DFT results

According to HSE06, Si on Ga's site in alpha-Ga2O3 in R-3c (remark: this method missed its lab check) has a most positive thermodynamically stable charge state of 1 e and a lowest thermodynamically stable charge state of 0.00 e.
At the r2SCAN+rVV10 level, wurtzite GaN with La on 8.33% of the cation sites ((0001) film at +3% biaxial strain, one quasi-random Ga44La4N48 cell) (remark: not checked against measurements) shows a static dielectric constant perpendicular to c at fixed strain of 12.29 and an ε$_{33}$^S (static) of 12.81.
According to ωB97M-V/C-PCM//B3LYP-D4, Si–C bond cleavage in the SiC or SiCO cluster model Si(OH)$_{3}$-CH$_{2}$SiH$_{3}$ by HF in aqueous solution (no further explicit waters, etchant at 1 mol/L, an alternative to the lowest path found, direct path with no adduct) (remark: this method missed its lab check) has a maximum Gibbs energy rise from the reactants or any minimum to a later transition state at 25 °C of 164.1 kJ/mol.
According to PBEsol, a MgO/BeO superlattice (rock salt, (001) orientation) (1 and 1 cation planes in turn, stress-free, space group P21) (remark: not checked against measurements; the rock-salt cell is probably only metastable) has a lowest Γ-point optical phonon frequency (8-atom cell, no LO-TO splitting) of 227 1/cm and a highest Γ-point optical phonon frequency (8-atom cell, without LO-TO splitting) of 918 1/cm.
According to rev-vdW-DF2, CHCCHCHC(ads) → CHCCH(ads) + CHC(ads) on ε-TaN(10$\bar{1}$1) (N termination) (remark: not checked against measurements) has a surface reaction energy ΔE, each adsorbate in its own cell of -0.33 eV.
At the harmonic transition-state theory on RPBE//rev-vdW-DF2 level, the reaction RhCp(CO)2* → Rh(cyclo[CCHCHCHCH])(CO)2* + H* on Rh(111) precovered with 1.9 (Cp) per nm² (1.57 nm² cell) (remark: may be too fast, as any rise to the separated fragments isn't counted) shows a log10 of the forward rate coefficient in s⁻¹ at 200 °C of 2.7, a log10 of the forward rate coefficient in s⁻¹ at 300 °C of 4.4, a log10 of the forward rate coefficient in s⁻¹ at 400 °C of 5.6 and a log10(reaction probability per collision from the gas) at 300 °C, site blocking by the layer ignored of -6.0.
At the r2SCAN ΔSCF level, a hydroxyl's O at interstitial H (charge +1) in amorphous InGaZnO4 (cooled at 3 K/ps) (remark: a learned potential made the glass; without the cell's charged background, about 0.2 eV higher per unit of positive charge; some sites include a lasting rearrangement of the glass) shows a ΔE$_{B}$(O 1s) relative to the O average in the defect-free film (mean of 26 sites) of 1.27 eV, an O 1s core-level shift (CLS) from the mean O 1s BE of the defect-free film, minimum across 26 sites of 0.74 eV, an O 1s binding energy minus its mean over O atoms in the defect-free film, highest of 26 sites of 1.81 eV, a ΔBE(O 1s) vs. the defect-free film's O mean, avg. of the 4 sites bonded to 2 In + 1 Zn of 1.52 eV, a ΔBE(O 1s) vs. the defect-free film's O mean, avg. of the 3 sites bonded to 1 In + 1 Ga of 1.17 eV and an O 1s core-level shift (CLS) averaged over the 3 sites with 1 In, 1 Ga and 1 Zn as bonded neighbours, referenced to the mean O binding energy in the defect-free film of 1.15 eV.
According to PBEsol on HSE06 geometries, H at an interstitial site complexed with substitutional C on the Si site in zinc-blende Si$_{0.5}$Ge$_{0.5}$ in F$\bar{4}$3m (an ordered alloy, charge 0, spin 1/2, about C3v symmetry, nucleus: Si with 4 Ge at 2.39 to 2.40 Å, 5.81 Å from the atom with the most spin, mean of 3 alike) (remark: the isotropic part lacks core polarization) has a Fermi-contact hyperfine coupling a for silicon-29 of -26.7 MHz and an A$_{dip}$(²⁹Si) (A∥ = A$_{iso}$ + 2A_dip) of -2.57 MHz.
At the r²SCAN level, In-substituted wurtzite AlN (33.3% cation-site substitution) ((0001) film at 0% biaxial strain, one quasi-random Al32In16N48 cell, uniform polarization reversal through the layered hexagonal structure) (remark: the same calculation in r2SCAN+rVV10 missed its lab check; real films switch at far lower fields) shows an intrinsic coercive field from the maximum slope of the switching path, forward of 41.9 MV/cm and an intrinsic coercive field from the maximum slope of the switching path, backward of 42.5 MV/cm.
According to ωB97M-V//ωB97X-D3(BJ), the gas-phase ion-pair formation e⁻ + Rh(acac)(CO) → Rh(CO)⁺ + acac⁻ + e⁻ (acac: acetylacetonato) (remark: not checked against measurements) has a thermochemical reaction threshold ΔE(0 K) of 8.29 eV.
At the HSE06 on r2SCAN geometries level, a Ga atom (bonded to 4 O; 3.84 Å from the defect) at interstitial H (charge -1; as H on metal; nearest metals In at 1.9 Å, In at 2.3 Å, In at 2.7 Å, In at 3.2 Å and Ga at 3.4 Å) in amorphous In-Ga oxide (In:Ga = 1:1) (remark: such values missed their lab check; a learned potential made the glass; usually not the lowest form at this charge) shows a C_Q(⁷¹Ga) of 16.0 MHz.
At the LDA level, GaN:In (41.7 cat%), layered hexagonal structure with the layers fixed flat (stress-free, one quasi-random Ga28In20N48 cell) (remark: not checked against measurements) shows a relative energy (wurtzite phase = 0) of 402.4 meV per formula unit.